## monoclinic LaY₄Ta₂O₁₂ (Cm, No. 8)
r2SCAN+D3(BJ)-ATM results
atomic volume: 13.7 A^3/atom

## rhombohedral CdScS₂ (R3̄m, No. 166)
PBEsol results
atomic volume: 19.3 A^3/atom